Computed values

Task: estimate the r2SCAN result for an O atom (bonded to 2 In and 2 Zn; 2.70 Å from the defect) at an O vacancy holding one H (charge +1; as H on metal; the missing O was bonded to 2 In, 1 Ga and 1 Zn; nearest metals Zn at 2.1 Å, Ga at 2.2 Å, In at 2.6 Å, In at 2.7 Å and Ga at 3.3 Å) in low-density amorphous InGaZnO4 (4.75 g/cm³) (remark: such values missed their lab check; a learned potential made the glass).
Answer: quadrupole coupling C_Q of ¹⁷O -3.33 MHz and field-gradient asymmetry η 0.37